First-principles data

[DFT-PBEsol] BaSr₂Ag₆ (P6/mmm): density of states within about 0.4 eV of the Fermi level = 0.401 states/eV per atom
[DFT-HSE06] anticotunnite dilithium oxide(001) surface, 11.7 Å thick layer: mean distance to the nearest neighbour = 1.892 Å, distance between the film's outermost nuclei = 10.61 Å, shortest distance between two atoms = 1.819 Å
[HSE12] Li₄Sr₄BiSb₃ (I4mm): hole mass (harmonic mean over directions) = 0.262 m_e, shear modulus (Hill average) = 25.39 GPa, Young's modulus (Hill average) = 61.32 GPa, highest zone-centre vibration of the computed cell = 357.3 cm⁻¹, energy of mixing from LiSrBi and LiSrSb in the P4/nmm structure = 1.293 meV/atom, Poisson's ratio (Hill average) = 0.207
[DFT-HSE06] FrAuCl₃ (I4/mmm), Zn_Au (4-fold site), site fraction 1/8 (remark: doubtful): net spin moment of the cell = 1 μB